Q: What does r2SCAN give for Fr2KCrH6 (space group Fm-3m, no. 225)?
A: The magnetization M is 0.0 μB per atom.

Q: What does r2SCAN give for Ba4LaRu3O12 (space group C2/m)?
A: The magnetization M is 0.0 μB per atom.

Q: What does r2SCAN give for Ca3UHf2N6 (space group C2/m)?
A: The magnetization M is 0.1 μB per atom.

Q: What does r2SCAN+rVV10 give for YCoBr (space group P-3m1)?
A: The magnetization M is 0.4 μB per atom.

Q: What does r2SCAN give for Rh4Pt8In (space group C2/m)?
A: The magnetization M is 0.5 μB per atom.

Task: estimate the r2SCAN result for V2Pd6Pt (space group C2/m, no. 12).
Answer: magnetization M 0.0 μB per atom

Task: estimate the r2SCAN+U result for Tl2Nb6VCl18 (space group R-3, no. 148).
Answer: magnetization M 0.1 μB per atom

Q: What does r2SCAN give for Ba6CuIn2N (space group C2/m, no. 12)?
A: The magnetization M is 0.2 μB per atom.

Q: What does r2SCAN give for CoRh4Ge2 (space group R-3m, no. 166)?
A: The magnetization M is 0.0 μB per atom.

Task: estimate the r2SCAN result for Ni9AlSi2 (space group P4/mmm, no. 123).
Answer: magnetization M 0.1 μB per atom

Q: What does r2SCAN give for Ba8InSn2 (space group C2/m, no. 12)?
A: The magnetization M is 0.0 μB per atom.

Q: What does r2SCAN give for Mg2CrPt9 (space group P4/mmm, no. 123)?
A: The magnetization M is 0.0 μB per atom.

Q: What does r2SCAN+U+rVV10 give for CsTlCoI4 (space group P21/m)?
A: The magnetization M is 0.0 μB per atom.

Task: estimate the r2SCAN+rVV10 result for K2CoSe2 (space group Ibam, no. 72).
Answer: magnetization M 0.0 μB per atom

Q: What does r2SCAN+U give for FeTiTaO6 (space group P4_2nm, no. 102)?
A: The magnetization M is 0.0 μB per atom.

Q: What does r2SCAN give for W4Co2C (space group Fd-3m)?
A: The magnetization M is 0.3 μB per atom.

Task: estimate the r2SCAN+U result for NiMnV4O12 (space group C2, no. 5).
Answer: magnetization M 0.4 μB per atom

Task: estimate the r2SCAN result for Fe2CoAl4 (space group I4/mmm, no. 139).
Answer: magnetization M 0.3 μB per atom

Q: What does r2SCAN give for TiMo3Mn2B4 (space group Amm2)?
A: The magnetization M is 0.0 μB per atom.

Q: What does r2SCAN give for Ti2Co2Pt (space group P4/mbm)?
A: The magnetization M is 0.0 μB per atom.

Task: estimate the r2SCAN result for CoAuZn5 (space group P4/mmm, no. 123).
Answer: magnetization M 0.0 μB per atom

Task: estimate the r2SCAN result for TiFe22B6 (space group Fm-3m).
Answer: magnetization M 1.8 μB per atom

Q: What does r2SCAN+U give for CuPtF6 (space group Cc)?
A: The magnetization M is 0.1 μB per atom.

Task: estimate the r2SCAN result for Pu2C2Cl (space group C2/c, no. 15).
Answer: magnetization M 0.0 μB per atom

Q: What does r2SCAN give for Cs3EuSb2O6 (space group P-3m1, no. 164)?
A: The magnetization M is 0.5 μB per atom.

Q: What does r2SCAN give for Co3Pt12Zn (space group P4/mmm, no. 123)?
A: The magnetization M is 0.6 μB per atom.

Q: What does r2SCAN give for Mn9Co7 (space group Pm-3m, no. 221)?
A: The magnetization M is 1.9 μB per atom.

Q: What does r2SCAN give for Am3O3S (space group R-3, no. 148)?
A: The magnetization M is 2.7 μB per atom.

Q: What does r2SCAN+rVV10 give for Rb3MnSc3Te8 (space group R-3m, no. 166)?
A: The magnetization M is 0.2 μB per atom.

Task: estimate the r2SCAN result for Ba8Ga2Sn (space group C2/m).
Answer: magnetization M 0.2 μB per atom

Q: What does r2SCAN give for V12FeSn3 (space group Pmmm, no. 47)?
A: The magnetization M is 0.1 μB per atom.

Task: estimate the r2SCAN+rVV10 result for C26H28Cl2CuN4O8 (space group P-1, no. 2).
Answer: magnetization M 0.0 μB per atom